Computed values

Task: estimate the r²SCAN result for Hg$_4$S$_3$Se$_3$Zn$_2$ (P3m1).
Answer: second-order elastic constant C$_{44}$ 14.85 GPa, polycrystalline Poisson's ratio ν (Hill average) 0.364, longitudinal wave velocity of the polycrystalline aggregate 3.407 km/s, transverse elastic wave velocity in the polycrystal 1.575 km/s and Debye temperature Θ$_D$ from the average sound velocity 179.6 K

Task: estimate the PET-MAD-S 1.6+D3(BJ) (machine-learned potential) result for GaH$_5$K$_2$ (P4/mmm).
Answer: second-order elastic constant C$_{44}$ 19.03 GPa, polycrystalline Poisson's ratio ν (Hill average) 0.216, longitudinal wave velocity of the polycrystalline aggregate 4.193 km/s, transverse elastic wave velocity in the polycrystal 2.523 km/s and Debye temperature Θ$_D$ from the average sound velocity 335.8 K

Task: estimate the LDA result for LiZrRhSn (F-43m).
Answer: second-order elastic constant C$_{44}$ 98.58 GPa, polycrystalline Poisson's ratio ν (Hill average) 0.282, longitudinal wave velocity of the polycrystalline aggregate 5.442 km/s, transverse elastic wave velocity in the polycrystal 2.998 km/s and Debye temperature Θ$_D$ from the average sound velocity 395.2 K

Q: What does PET-MAD-S 1.6 (machine-learned potential) give for CdMgO$_3$Zn (P3m1)?
A: The second-order elastic constant C$_{44}$ is 20.48 GPa, the polycrystalline Poisson's ratio ν (Hill average) is 0.389, the longitudinal wave velocity of the polycrystalline aggregate is 5.503 km/s, the transverse elastic wave velocity in the polycrystal is 2.345 km/s and the Debye temperature Θ$_D$ from the average sound velocity is 334.1 K.

Q: What does PET-MAD-S 1.6 (machine-learned potential) give for Pd2Cu3In (P-62m)?
A: The second-order elastic constant C$_{44}$ is 37.10 GPa, the polycrystalline Poisson's ratio ν (Hill average) is 0.321, the longitudinal wave velocity of the polycrystalline aggregate is 3.902 km/s, the transverse elastic wave velocity in the polycrystal is 2.005 km/s and the Debye temperature Θ$_D$ from the average sound velocity is 274.8 K.

Task: estimate the SevenNet-l3i5 (machine-learned potential) result for Hf2CuSn (P4/mmm).
Answer: second-order elastic constant C$_{44}$ 62.39 GPa, polycrystalline Poisson's ratio ν (Hill average) 0.352, longitudinal wave velocity of the polycrystalline aggregate 3.723 km/s, transverse elastic wave velocity in the polycrystal 1.779 km/s and Debye temperature Θ$_D$ from the average sound velocity 221.8 K

Task: estimate the N12 result for PdAgZn2 (Fm-3m).
Answer: second-order elastic constant C$_{44}$ 68.29 GPa and polycrystalline Poisson's ratio ν (Hill average) 0.398

Q: What does PET-OMAD-S (machine-learned potential) give for CHf$_2$N$_2$Zr (I4/mmm)?
A: The second-order elastic constant C$_{44}$ is 129.2 GPa, the polycrystalline Poisson's ratio ν (Hill average) is 0.230, the longitudinal wave velocity of the polycrystalline aggregate is 6.325 km/s, the transverse elastic wave velocity in the polycrystal is 3.744 km/s and the Debye temperature Θ$_D$ from the average sound velocity is 542.4 K.

Task: estimate the GGA-PBEsol result for L12 NbZn3 (Pm-3m).
Answer: second-order elastic constant C$_{44}$ 102.5 GPa, polycrystalline Poisson's ratio ν (Hill average) 0.258, longitudinal wave velocity of the polycrystalline aggregate 5.538 km/s, transverse elastic wave velocity in the polycrystal 3.163 km/s and Debye temperature Θ$_D$ from the average sound velocity 429.1 K

Q: What does GGA-PBEsol give for WRh2Al (P4/mmm)?
A: The second-order elastic constant C$_{44}$ is 178.4 GPa, the ħω_p (directional average) is 5.274 eV, the in-plane Drude plasma frequency is 5.306 eV, the Drude plasma energy ħω_p along the c axis is 5.210 eV, the direction-averaged ρλ is 13.83 10⁻¹⁶ Ω m² and the ab-plane ρ × λ is 13.43 10⁻¹⁶ Ω m².

Q: What does GGA-PBEsol give for Si$_5$Sn (P3m1)?
A: The second-order elastic constant C$_{44}$ is 43.75 GPa, the polycrystalline Poisson's ratio ν (Hill average) is 0.257, the estimated Vickers hardness (empirical correlation) is 6.925 GPa, the longitudinal wave velocity of the polycrystalline aggregate is 6.582 km/s, the transverse elastic wave velocity in the polycrystal is 3.766 km/s and the Debye temperature Θ$_D$ from the average sound velocity is 443.4 K.

Q: What does PET-OMAD-S (machine-learned potential) give for BaCu2P2 (I4/mmm)?
A: The second-order elastic constant C$_{44}$ is 46.53 GPa, the polycrystalline Poisson's ratio ν (Hill average) is 0.297, the longitudinal wave velocity of the polycrystalline aggregate is 4.301 km/s, the transverse elastic wave velocity in the polycrystal is 2.313 km/s and the Debye temperature Θ$_D$ from the average sound velocity is 290.8 K.